When an additional molybdenum atom in the amorphous Ta2O5 matrix (EF = (E_VBM + E_CBM)/2) is calculated with PBEsol on r2SCAN geometries (remark: not checked against measurements; a learned potential made the glass), the most stable charge state is 5 e.

We ran ωB97M-V with measured sublimation enthalpies and rev-vdW-DF2's formation energy of the solid on the reaction Nb(CH3)3Cl2(g) + 6 SiH2I2(g) → NbSi2(s) + 3 SiI4(g) + SiCl2(g) + 9/2 H2(g) + 3 CH4(g) (remark: this method missed its lab check) and found that its ΔH(298 K) of reaction is -3.89 eV.

We ran RPBE//rev-vdW-DF2 on the reaction Mo((CH3)3CN)2(N(CH3)2)2* + O* → Mo((CH3)3CN)2(CH3NCH2)(N(CH3)2)* + OH* on Mo(110) and found that its activation energy Ea (reference: reactants adsorbed separately) is 1.54 eV.

We ran HSE06 on r2SCAN geometries on a Zn atom (bonded to 4 O; 3.47 Å from the defect) at an O vacancy holding one H (charge +1; as H on metal; the missing O was bonded to 3 Ga and 1 Zn; nearest metals Ga at 2.1 Å, Zn at 2.2 Å, Ga at 2.4 Å, Ga at 2.5 Å and Ga at 3.1 Å) in low-density a-InGaZnO4 model with ρ = 5.53 g·cm⁻³ (remark: such values missed their lab check; a learned potential made the glass; the structure isn't a minimum in HSE06; the sign means little, as η is near 1) and found that its ⁶⁷Zn C_Q is -19.4 MHz.

We ran HSE06-D3(BJ)//r2SCAN+rVV10 on the reaction SiH3Cl(g) → SiH2Cl* + H* (dissociative adsorption) at neighbouring atoms of two dimers in one row (bare Si and bare Si) on adsorbate-free Si(001)-(2×1) (2.36 nm² simulation cell) (remark: r2SCAN+rVV10 missed its lab check on barriers; the path was followed in a higher electronic state) and found that its energy barrier measured from the adsorbed state is 0.39 eV, its ETS − E(separated reactants) is -0.21 eV and its activation energy for the back reaction is 2.11 eV.

When the reaction CCTBA → Co2(CO)5(C6H10)* + CO (CCTBA = dicobalt hexacarbonyl tert-butylacetylene) on a-SiO2 (4.1 OH/nm²) (at a gas pressure of 10 Pa, in a 1.45 nm² simulation cell) is calculated with transition-state theory on optB88-vdW//r2SCAN+rVV10 (remark: not checked against measurements; one patch of a glass that a learned potential made; the slab has a lower form), the Arrhenius desorption energy E_des of the gaseous product, T = 250 °C is 0.25 eV and the log10 of the first-order rate constant for desorption of the gaseous product in s⁻¹ at 250 °C is 11.6.

When gaseous SiCl2(OMe2) (name: dichloro(dimethyl ether)silicon) is calculated with ωB97X-D3(BJ), the Si Hirshfeld charge is 0.15 e, the min. signed Hirshfeld charge on one Cl atom is -0.21 e, the maximum Hirshfeld atomic charge q_max(Cl) is -0.19 e and the Hirshfeld charge on the dimethyl ether ligand is 0.25 e.

When the gas-phase dissociative electron attachment e⁻ + InH2(SiMe3) → InH(SiMe3)⁻ + H is calculated with PBE0-D3(BJ)//ωB97X-D3(BJ) (remark: not checked against measurements), the thermochemical onset at 0 K is 1.51 eV.

When the gas-phase ligand exchange SiCl(CH3)3 + Zn(C2H5)2 → SiCl(CH2CH3)(CH3)2 + Zn(C2H5)(CH3) is calculated with PBE0-D3(BJ)//ωB97X-D3(BJ) (remark: not checked against measurements), the ΔH of reaction at 298 K is -10.2 kJ/mol.

When PF2_ads → PF_ads + F_ads on silicon-terminated CoSi2(111) is calculated with rev-vdW-DF2 (remark: this method missed its lab check), the forward barrier Ea,fwd, referenced to the adsorbed reactant is 0.57 eV.

We ran RPBE on interstitial C at the (10 -9 -1 7)/(5 -11 6 7) asymmetric grain boundary (22°) of hcp Ru (site no. 53 of 101 in order of increasing energy from a machine-learning potential, 0.84 solutes per nm²) (remark: not checked against measurements) and found that its segregation energy E_seg, referenced to the lowest-energy site in bulk Ru (negative means segregation is favorable) is -0.68 eV.

We ran r2SCAN-D4//PBE0-D3(BJ) on the gas-phase reaction Y(EtCp)3 + HF → Y(EtCp)2F + EtCpH (remark: not checked against measurements; the reactants first form a complex; the barrier from the reactants' complex may be much higher) and found that its Δ‡H (one step, 298 K, from separated reactants) is -48.6 kJ/mol.

When Al at the coincidence boundary between Mo (110) and hexagonal wurtzite AlN (000-1) terminated by N (1 solute per 0.84 nm², 6:5 surface unit cell match, twist angle 19.5°, AlN strain 1.4% and -0.6%) is calculated with r2SCAN (remark: not checked against measurements; an idealized interface, with no sites tried inside the AlN), the min E_seg vs. substitutional solute in bulk Mo (E_seg < 0: segregation favored) is -0.14 eV.

We ran transition-state theory on rev-vdW-DF2//r2SCAN+rVV10 on the reaction H2O → OH* + H* (dissociative adsorption) on clean Rh(111) (0.99 nm² simulation cell) (remark: r2SCAN+rVV10 missed its lab check on barriers; its electronic state is in doubt; r2SCAN+rVV10's magnetism here may be an artefact) and found that its log rate (base 10, s⁻¹ per free site) with the gas at 1 Torr as the initial state, at 100 °C is -1.1, its log rate (base 10, s⁻¹ per free site) with the gas at 1 Torr as the initial state, at 200 °C is -0.3, its log rate (base 10, s⁻¹ per free site) with the gas at 1 Torr as the initial state, at 300 °C is 0.3, its log rate (base 10, s⁻¹ per free site) with the gas at 1 Torr as the initial state, at 400 °C is 0.7, its log10 of the surface reaction rate constant in s⁻¹, starting from the adsorbed state, at 100 °C is 2.6 and its log10 of the surface reaction rate constant in s⁻¹, starting from the adsorbed state, at 200 °C is 4.6.

When a free-standing (011) film of 16 cation layers cut from monoclinic (P21/c) ZrO2 (bare) is calculated with r2SCAN+rVV10 (remark: not checked against measurements), the interlayer spacing between cation layers 1 and 2 (numbered from the surface, averaged over both faces) is 1.288 angstrom, the interlayer spacing between cation layers 2 and 3 (numbered from the surface, averaged over both faces) is 2.270 angstrom, the interlayer spacing between cation layers 3 and 4 (numbered from the surface, averaged over both faces) is 1.510 angstrom, the interlayer spacing between cation layers 4 and 5 (numbered from the surface, averaged over both faces) is 2.165 angstrom, the interlayer spacing between cation layers 5 and 6 (numbered from the surface, averaged over both faces) is 1.543 angstrom and the interlayer spacing between cation layers 6 and 7 (numbered from the surface, averaged over both faces) is 2.150 angstrom.

When F on P's site in zinc-blende InP (space group F-43m) (charge +2, F relaxed off the site) is calculated with HSE06 (remark: rough, as a distortion around the defect is nearly unstable), the on-site spring constant k_min of fluorine in the most compliant direction is 1.3 eV/Å², the intermediate principal on-site spring constant k_mid of fluorine is 2.5 eV/Å² and the maximum principal value of the onsite force-constant tensor Φii of the fluorine atom is 5.3 eV/Å².

When the reaction of the OH⁻ anion with GeCl3–OGeH3 (model compound for GeO2) that cleaves the Ge–O linkage in water (3 extra explicit H2O, [etchant] = 1 M, associative pathway) is calculated with ωB97M-V/SMD//B3LYP-D4 (remark: this method missed its lab check; the change with temperature is unreliable), the overall free-energy barrier ΔG‡ (80 °C, largest climb from the reactants or any earlier minimum) is 54.9 kJ/mol and the log10 of the pseudo-first-order Eyring rate constant per bond in s⁻¹ at 80 °C and 1 mol/L etchant is 4.7.

We ran HSE06 on a Zn interstitial in Al7BN8 (space group Cm, no. 8) (ordered alloy, chemical potentials referenced to the elemental phases) (remark: a lower state may be missing; the guest may have taken a host atom's site; not checked against measurements) and found that its ΔEf(q = +1) with the Fermi energy at the VBM is 1.20 eV.

We ran rev-vdW-DF2 on Al(CH3CH(CH2)CH3)(EtCp) adsorbed on Al/Ni-terminated NiAl(110) (remark: this method missed its lab check) and found that its formation energy relative to Al(s), CH4(g) and H2(g) is 7.94 eV.

When Si in fcc Ir (at the Σ3 (111)[1-10] coherent twin STGB) (replacing Ir, 5.21 solute atoms per nm²) is calculated with PBEsol + Landauer transport (remark: the same calculation in r2SCAN missed its lab check on pure metals' clean boundaries; may not be converged), the increase in resistance-area product over the clean boundary is 0.373 fΩ m², the resistance–area product (RA) is 0.469 fΩ m², the mean electron reflection probability is 47.4 % and the Landauer conductance per unit area is 1.009 ×10¹⁵ S/m².

When NH3 binding to [Au(NH3)(H2O)3]³⁺ in water (giving [Au(NH3)2(H2O)2]³⁺ + H2O) is calculated with ωB97M-V/SMD//B3LYP-D4 with no outer waters (remark: this method missed its lab check; the method's mean absolute error on like measurements is 8.1 log units), the log stability constant (log₁₀ K) at 25 °C is 20.1 and the standard Gibbs free energy change for the reaction at 25 °C is -114.7 kJ/mol.

When the gas-phase reaction e + WF5(NH2) → NH2⁺ + WF5 + 2e is calculated with B2GP-PLYP-D3(BJ)//ωB97X-D3(BJ) (remark: not checked against measurements), the thermochemical onset at 0 K is 14.52 eV.

When a regular Zr-O bond near the interface of amorphous ZrO2 on amorphous SiO2 (2.1 Å into the amorphous ZrO2 from interface 1, total charge 0, reaction: Zr-O + H2 → Zr-H + H-O) is calculated with r2SCAN (remark: one path at one site in one model; not checked against measurements), the Ea (forward) is 2.25 eV, the barrier height for the reverse reaction is 0.33 eV and the energy change of the reaction (products minus reactants) is 1.92 eV.

We ran transition-state theory on rev-vdW-DF2//r2SCAN+rVV10 on the reaction SiMe3(NMe2) → SiMe3* + NMe2* (SiMe3(NMe2) = (dimethylamino)trimethylsilane) on bare Cu(100) (1.01 nm² cell, gas at 10 Pa) (remark: this method missed its lab check on sticking probabilities; a lower path may exist; the product can fall back, so it assumes a further step that takes 1 s; with estimated vibrations) and found that its base-10 logarithm of the per-site net rate in s⁻¹ at 150 °C, assuming no competing reactions is -12.6, its base-10 logarithm of the per-site net rate in s⁻¹ at 250 °C, assuming no competing reactions is -11.1, its base-10 logarithm of the per-site net rate in s⁻¹ at 350 °C, assuming no competing reactions is -11.7 and its base-10 logarithm of the per-site net rate in s⁻¹ at 450 °C, assuming no competing reactions is -12.1.